First-principles data

Calculations on NaCl-type ZnS with MACE-MPA-0 (machine-learned potential) yield a longitudinal sound speed in the polycrystalline material of 5.461 km s⁻¹, a v<sub>t</sub> (polycrystal) of 3.072 km s⁻¹ and a θ<sub>D</sub>^el of 399.7 K. As measured, ZnS (phase not stated) has a Debye temperature of 306 K (298 K, from elastic constants, from room-temperature elastic constants). As measured, ZnS (sphalerite, F-43m) has a transverse speed of sound of 2.56 km/s (mean value for mineral). As measured, ZnS (β, F-43m) has a longitudinal speed of sound of 5.51 km/s. Calculations on CrIr<sub>7</sub> (No. 225) with DFT-LDA yield a longitudinal sound speed in the polycrystalline material of 5.779 km s⁻¹, a v<sub>t</sub> (polycrystal) of 3.408 km s⁻¹ and a θ<sub>D</sub>^el of 471.8 K. Calculations on Be<sub>4</sub>FeGe (No. 216) with BEEF-vdW yield a longitudinal sound speed in the polycrystalline material of 6.941 km s⁻¹, a v<sub>t</sub> (polycrystal) of 3.864 km s⁻¹ and a θ<sub>D</sub>^el of 616.7 K. Calculations on LiZrIrSi (No. 216) with MACE-MPA-0 (machine-learned potential) yield a longitudinal sound speed in the polycrystalline material of 5.933 km s⁻¹, a v<sub>t</sub> (polycrystal) of 3.010 km s⁻¹ and a θ<sub>D</sub>^el of 408.9 K. With DFT-LDA, we obtain for Co3CuN (Pm-3m) (remark: doubtful) a longitudinal sound speed in the polycrystalline material of 6.660 km s⁻¹, a v<sub>t</sub> (polycrystal) of 3.477 km s⁻¹ and a θ<sub>D</sub>^el of 546.3 K. Calculations on Pt<sub>7</sub>Ni<sub>5</sub> (No. 25) with GGA-PBEsol yield a longitudinal sound speed in the polycrystalline material of 4.683 km s⁻¹, a v<sub>t</sub> (polycrystal) of 2.318 km s⁻¹ and a θ<sub>D</sub>^el of 327.0 K. With PET-OMat-S (machine-learned potential), we obtain for Mg4La4Al3CdIn4 (P-43m) a longitudinal sound speed in the polycrystalline material of 3.649 km s⁻¹, a v<sub>t</sub> (polycrystal) of 1.768 km s⁻¹ and a θ<sub>D</sub>^el of 200.8 K. Calculations on CsPCl6 (F-43m) with PET-OMat-S (machine-learned potential) yield a longitudinal sound speed in the polycrystalline material of 1.737 km s⁻¹, a v<sub>t</sub> (polycrystal) of 0.818 km s⁻¹ and a θ<sub>D</sub>^el of 83.01 K. With PET-MAD-S 1.6 (machine-learned potential), we obtain for CaB<sub>6</sub> (No. 221) (constrained to the BaB<sub>6</sub> lattice) a longitudinal sound speed in the polycrystalline material of 9.892 km s⁻¹, a v<sub>t</sub> (polycrystal) of 5.827 km s⁻¹ and a θ<sub>D</sub>^el of 861.3 K. When unstrained CaB6 (Pm-3m) is measured, the Debye temperature is 1085 K. Calculations on Fe2Pt7 (Fmmm) with GGA-PBEsol yield a longitudinal sound speed in the polycrystalline material of 4.549 km s⁻¹, a v<sub>t</sub> (polycrystal) of 2.293 km s⁻¹ and a θ<sub>D</sub>^el of 314.8 K. With PET-OMat-S (machine-learned potential), we obtain for MgNbCo2 (Fm-3m) a longitudinal sound speed in the polycrystalline material of 5.920 km s⁻¹, a v<sub>t</sub> (polycrystal) of 3.190 km s⁻¹ and a θ<sub>D</sub>^el of 441.8 K. With GGA-PBEsol, we obtain for antiperovskite Y<sub>3</sub>TlC (No. 221) a longitudinal sound speed in the polycrystalline material of 5.014 km s⁻¹, a v<sub>t</sub> (polycrystal) of 3.132 km s⁻¹ and a θ<sub>D</sub>^el of 361.9 K.